DFT results

crystal	symmetry	theory	result
Hg$_2$ZnS$_3$	I$\bar{4}$m2, No. 119	PET-OMat-S+D3(BJ) (machine-learned potential)	single-crystal elastic constant C44 27.07 GPa; polycrystalline Poisson's ratio ν (Hill average) 0.359; polycrystalline longitudinal elastic wave velocity v$_l$ 3.623 km s⁻¹; v$_t$ (polycrystal) 1.698 km s⁻¹; elastic-constant Debye temperature T$_D$ 198.5 K
NbRuB	P$\bar{6}$2m, No. 189	PET-OMat-S (machine-learned potential)	Voigt–Reuss–Hill shear modulus 114.7 GPa; Young's modulus (Voigt–Reuss–Hill average) 300.0 GPa; single-crystal elastic constant C11 433.4 GPa; single-crystal elastic constant C12 153.9 GPa; single-crystal elastic constant C13 226.0 GPa; single-crystal elastic constant C33 288.2 GPa